Calculated properties

[RPBE] La at the Σ5 (310)[001] symmetric tilt grain boundary in bcc Mo, one solute atom per 0.78 nm² (remark: the same calculation in r2SCAN missed its lab check): energy change on moving the solute from a substitutional site in bulk Mo to the most stable segregation site = -1.63 eV